Calculated properties

Crystal; Space group; Case; Functional; Remark; Result
amorphous phase of In-Ga-Zn-O with 5:1:6 cation stoichiometry; -; "O atom (bonded to 2 In and 2 Zn; 2.94 Å from the defect) at interstitial H (charge -1; as H on metal; nearest metals Zn at 1.6 Å, In at 2.6 Å, Zn at 2.7 Å, Ga at 3.1 Å and Zn at 3.1 Å)"; r²SCAN; "not checked against measurements; a learned potential made the glass; usually not the lowest form at this charge; includes a lasting rearrangement of the glass; without the cell's charged background, about 0.2 eV higher per unit of positive charge; with the core hole its sign may differ"; "initial-state O 1s binding-energy shift (relative to its element's mean in the defect-free film) -0.12 eV; initial-state O 1s binding-energy shift (relative to the same atom without the defect) -0.12 eV"
m-ZrO2; -; Ge_Zr-Al_Zr complex, global-minimum configuration found for each charge state; HSE; not checked against measurements; "relaxation volume (charge -1, Fermi level at the valence band top) -5.9 Å³; relaxation volume (charge -1, Fermi level at the conduction band bottom) -5.3 Å³; slope of the formation energy with tensile biaxial strain in the (001) plane (charge -1, Fermi level at the valence band top) 268 meV/%; slope of the formation energy with tensile strain under uniaxial stress along [100] (charge -1, Fermi level at the valence band top) 25 meV/%"
diamond cubic Si; -; point defect Ir_Si, net charge -1 e; r²SCAN; rough, as its electronic state depends on the k-points; displacement of Ir from the lattice site 0.21 Å
aqueous cleavage of the Si-H bond of Si(OSiH3)2(SiH3)-H (a cluster model of silicon's native oxide) by HF with H3O⁺; -; associative mechanism, 3 additional explicit waters, preformed etchant complex at 1 mol/L; LC-ωPBE-D3(BJ)/SMD//B3LYP-D4; this method missed its lab check; "Gibbs energy of the reactant complex relative to the separated reactants (25 °C) 38.6 kJ/mol; Gibbs energy of the first transition state relative to the separated reactants (Si-F forms and 2 H transfers, 25 °C) 68.3 kJ/mol; Gibbs energy of the intermediate relative to the separated reactants (adduct, 25 °C) 63.6 kJ/mol; Gibbs energy of the second transition state relative to the separated reactants (Si-H breaks and H transfer, 25 °C) 90.7 kJ/mol; Gibbs energy of the product complex relative to the separated reactants (25 °C) -76.1 kJ/mol"
α-cristobalite SiO2(101) with 4.9 NH2 per nm²; -; etch step (*O)3Si(NH2) + HCl(g) → (*O)3SiCl + NH3(g) (HCl replacing NH2), 1.63 nm² supercell; HSE06-D3(BJ)//r2SCAN+rVV10; "not checked against measurements; a proton is already shared or passed in the adsorbed state; the surface is metastable, as it has a lower form"; adsorption energy before reaction (negative if bound) -0.78 eV
one adsorbed Sn atom on an Ta(110) substrate; -; -; r2SCAN+rVV10; this method missed its lab check on metal adatoms; adsorption energy from the free atom (negative if bound) -4.401 eV
wurtzite ZnO; P63mc, No. 186; point defect Pb_Zn, charge +1, spin 1/2, about C3v symmetry, nucleus: Zn with 4 O at 1.95 to 2.00 Å, 3.32 Å from the atom with the most spin, mean of 3 alike; r2SCAN on HSE06 geometries; the isotropic part lacks core polarization; "isotropic ⁶⁷Zn hyperfine coupling a -2.75 MHz; axial ⁶⁷Zn hyperfine coupling b (A∥ = a + 2b) 0.28 MHz"
NO adsorbed on the Si-terminated HfSi(210) surface (b < c < a); -; -; RPBE//rev-vdW-DF2; the same calculation in rev-vdW-DF2 missed its lab check; "adsorption energy (negative if bound) -2.52 eV; formation energy (against NH3(g), H2O(g) and H2(g)) 1.57 eV"
C on O's site with added H near the interface of amorphous SiO2 on amorphous InGaZnO4 (model 2); -; 3.4 Å into the amorphous InGaZnO4 from interface 2; r²SCAN; "one site in one model; shallow levels aren't counted; the passivant doesn't stay bonded at the defect; includes a wider rearrangement of the stack"; stable charge across the gap of amorphous InGaZnO4 7 e
gas-phase oxidative addition IrCp + CH4 → IrH(CH3)Cp; -; -; PW6B95-D3(BJ) on a saddle from the learned potential OrbMol-v2; "not checked against measurements; DFT didn't confirm this saddle; strong spin-orbit coupling is left out"; "transition-state electronic energy relative to the separated reactants (singlet path, step 1 of 2) 32.7 kJ/mol; transition-state electronic energy relative to the separated reactants (triplet path, step 1 of 2) -3.4 kJ/mol"
amorphous oxide of In and Ga in the atomic ratio 3:1; -; O atom (bonded to 2 In and 2 Ga at 1.97 to 2.33 Å), undefected host, quenched structure no. 6; r²SCAN; "such values missed their lab check; a learned potential made the glass"; "quadrupole coupling C_Q of ¹⁷O 1.06 MHz; field-gradient asymmetry η 0.67"
insertion Nb(CH3)3Cl2(g) + SiF2(g) → Nb(SiF2CH3)(CH3)2Cl2(g); -; -; ωB97X-D3(BJ); -; "Nb-C distance (reacting bond in the first reactant) 2.13 Å; Nb-C Mayer bond order (reacting bond in the first reactant) 1.13; Hirshfeld charge on the Nb in the first reactant 0.79 e"
β-Si3N4; -; H_i-Ti_Si complex, spin-polarized, total moment 1 μB at charge state 0 and 0 μB at charge state -1, not the lowest-energy structure but a metastable one at charge state 0; HSE; "a lower electronic state was found; one vibration describes it poorly; from an extrapolated curve; such barriers missed their lab check, and real ones can be far lower"; classical capture barrier from the configuration-coordinate curves (hole capture at charge -1) 0.03 eV
HCOOH* dissociation to COOH* + H* on Cl/Rh(211) with 5.6 Cl atoms/nm²; -; 1.07 nm² surface supercell; harmonic transition-state theory on rev-vdW-DF2; "this method missed its lab check on clean surfaces' barriers; the barrier may be too high, as the path starts above the reactants' lowest state; any barrier to entering the layer is left out"; log10 of the reaction probability per collision from the gas (300 °C, if the layer doesn't block it) -4.6
diamond (C); -; S_C-Mg_C complex, charge -1, spin 1/2, about Cs symmetry, nucleus: S with 3 C at 1.71 to 1.84 Å and 1 Mg at 2.12 Å, part of the defect and with the most spin; HSE; "this charge is never the stable one; probably depends on the cell's size; the isotropic part lacks core polarization"; "principal ³³S hyperfine value (smallest in size) -0.41 MHz; principal ³³S hyperfine value (middle in size) 4.83 MHz; principal ³³S hyperfine value (largest in size) 76.4 MHz"
pristine NiO(100) surface; -; etch step CCl4(g) → CCl3 (on 2 Ni) + Cl (on 1 Ni), where the CCl3 is held only through its Cl, with no bond from its C to the surface (CCl4 breaking its C-Cl bond), surface unit cell of 1.38 nm²; transition-state theory on rev-vdW-DF2//r2SCAN+rVV10; "not checked against measurements; a spin crossing wasn't calculated; its electronic state is in doubt; no Hubbard U"; "log10 of the rate constant of crossing the barrier in s⁻¹ (from the adsorbed state, 25 °C) 9.1; log10 of the rate constant of crossing the barrier in s⁻¹ (from the adsorbed state, 250 °C) 11.0; log10 of the rate constant of crossing the barrier in s⁻¹ (from the adsorbed state, 600 °C) 12.0"
corundum (Al2O3); -; F_O-C_Al complex, charge +3, spin 1/2, about C1 symmetry, nucleus: Al with 5 O at 1.80 to 1.92 Å, 1.9 Å from the atom with the most spin; HSE; the isotropic part lacks core polarization; "principal ²⁷Al hyperfine value (smallest in size) -15.4 MHz; principal ²⁷Al hyperfine value (middle in size) -18.6 MHz; principal ²⁷Al hyperfine value (largest in size) -18.8 MHz"
amorphous phase of In-Ga-Zn-O with 5:1:3 cation stoichiometry; -; O atom (bonded to 2 In and 2 Zn at 1.93 to 2.15 Å), undefected host, quenched structure no. 5; HSE06 on r2SCAN geometries; "such values missed their lab check; a learned potential made the glass"; quadrupole coupling C_Q of ¹⁷O 3.09 MHz
gaseous RuH4; -; name: ruthenium tetrahydride; binary-encounter-Bethe (BEB) theory on G0W0 levels//ωB97X-D3(BJ); not checked against measurements; "total electron-impact ionization cross section at 70 eV 9.02 Å²; total electron-impact ionization cross section at 100 eV 8.67 Å²; total electron-impact ionization cross section at 200 eV 6.84 Å²; total electron-impact ionization cross section at 500 eV 4.03 Å²; total electron-impact ionization cross section at 1000 eV 2.44 Å²"
TiN; Fm-3m, No. 225; step B, running along a close-packed row and exposing a triangular microfacet, on the titanium-terminated (111) surface, unreconstructed monolayer-high step on vicinal (221) with 8.6 Å wide terraces, second most favorable edge termination in PBEsol at the midpoint of the chemical potential range, 2-fold Ti as its least coordinated atom, N-deficient by 0.33 atoms per step repeat compared with bulk plus terraces, at the 4-fold coordinated Ti atom with a 2.53 Å bond cutoff; GGA-PBEsol; -; "outward displacement from the bulk site (normal to the vicinal surface) -0.14 Å; mean change in its bond lengths from the bulk -2.1 %; centre of its occupied d states (relative to the Fermi level) -2.87 eV"
gas-phase dissociative ionization e⁻ + CoCp(CO)(CNMe) → Co(CO)(CNMe)⁺ + Cp + 2 e⁻; -; CNMe: methyl isocyanide; r2SCAN-D4//ωB97X-D3(BJ); not checked against measurements; thermochemical threshold energy at 0 K 9.77 eV
c-[C(CH2CH3)(O)CHCHCHCH]* + O* → c-[C(CH2CH3)(O)CHCCHCH]* + OH* on Ir(100); -; -; r2SCAN+rVV10//rev-vdW-DF2; not checked against measurements; reaction energy (each species adsorbed separately) 0.23 eV
wurtzite AlN; P63mc; B on Al's site next to Sc on Al's site, charge +1, spin 1/2, about Cs symmetry, nucleus: Sc with 4 N at 2.03 to 2.12 Å, part of the defect, 3.01 Å from the atom with the most spin; DD-PBE0 on HSE06 geometries; not checked against measurements; quadrupole coupling eQVzz/h of ⁴⁵Sc -11.6 MHz
Zn2SnO4 (P4122) with Ta on 12.5% of the Sn sites (1.5×10²¹ cm⁻³); -; periodic array of neutral dopants, at the undoped r2SCAN lattice, no spin-orbit coupling; HSE06 on r2SCAN geometries; not checked against measurements; "number of free electrons per dopant 1; theoretical band gap of the undoped host 3.226 eV"
rearranged form of bare monoclinic HfO2(001), then modified (added HCl: 0.9 per nm²); -; recoil ejection of HfCl from the surface, outward kick normal to the surface on all of HfCl including shared ligands, 5 Hf-O and 1 Cl-Hf bonds to the surface, Hf 1.97 Å below the highest atom, A = 1.06 nm², T = 0 K; r2SCAN molecular dynamics; not checked against measurements; "outward kinetic energy left to the HfClO2 once it has escaped (estimated after a recoil of 19.75 eV) 1.36 eV; outward kinetic energy left to the HfClO2 once it has escaped (estimated after a recoil of 29.61 eV) 12.40 eV"
dissociation of Si3H8* into SiH3SiHSiH3* and H* on the Si-terminated TaSi2(10-12) surface precovered with 11.8 Si atoms/nm²; -; 1.53 nm² surface supercell; harmonic transition-state theory on r2SCAN+rVV10//rev-vdW-DF2; the same calculation in rev-vdW-DF2 missed its lab check on clean surfaces' barriers; "log10 of the forward rate constant in s⁻¹ (200 °C) 7.9; log10 of the forward rate constant in s⁻¹ (300 °C) 8.6; log10 of the forward rate constant in s⁻¹ (400 °C) 9.1; log10 of the backward rate constant in s⁻¹ (300 °C, per site at unit coverages) -3.8; log10 of the reaction probability per collision from the gas (300 °C) -3.0"
MoBr4 + CH3CH(CH3)OH → Mo(CH3CH(CH3)O)Br3 + HBr (protonolysis, gas phase); -; -; r2SCAN-D4//ωB97X-D3(BJ); the same calculation in ωB97M-V missed its lab check on transition metals' reaction enthalpies; reaction enthalpy at 298 K 10.8 kJ/mol
Ni2Si; Pnma, No. 62; structure type Co2Si, lattice parameters b < a < c, [001] tensile test under uniaxial stress conditions; RPBE; not checked against measurements; engineering tensile strain at the peak stress 20 %
4H-SiC; P63mc, No. 186; S_C-Be_Si complex, 4H polytype, charge +1, spin 1/2, on the hexagonal site of Si and the quasi-cubic site of C, about C1 symmetry, nucleus: Si with 4 C at 1.87 to 1.89 Å, 1.87 Å from the atom with the most spin, the lower in isotropic coupling's size of 2 such; HSE; -; "net spin on the atom (in its Voronoi cell) 0.002 electrons; net s spin on the atom (in its PAW sphere) -0.003 electrons; net p spin on the atom (in its PAW sphere) -0.006 electrons; net d spin on the atom (in its PAW sphere) 0.008 electrons"
AlRu; Pm-3m, No. 221; vacancy-mediated Cr diffusion, Al-substitutional, in a pair with V_Al, rich limits at Δμ_i = 0 or zero vacancy formation energy, whichever is reached first, without other compounds; r²SCAN; "this method missed its lab check; the vacancy wasn't relaxed in its final electronic state; diffusion in real samples may be far faster"; "activation energy of diffusion with equilibrium vacancies (Ru-rich) 6.00 eV; activation energy of diffusion with equilibrium vacancies (Al-rich) 7.42 eV"
pristine InP(110); -; "F atom (bonded to P of the surface; one of 2 alike) of reacted NF3 (split into N (on In and P), 2 × F (on P) and F (on In)), adsorbate coverage of 0.68 per nm²"; r2SCAN ΔSCF on r2SCAN+rVV10 geometries; "its lab check passed, but had no case like this; other products may be lower"; core-level F 1s binding energy (from the vacuum level of the adsorbate-free surface, calibrated to one measured line) 691.01 eV
rutile GeO2; P42/mnm, No. 136; As_Ge-As_Ge complex, charge +1, spin 1/2, about C2v symmetry, nucleus: As with 6 O at 1.88 to 2.01 Å, part of the defect and with the most spin; DD-PBE0 on HSE06 geometries; this charge is never the stable one; "quadrupole coupling eQVzz/h of ⁷⁵As -31.2 MHz; net spin on the atom (in its Voronoi cell) 0.287 electrons"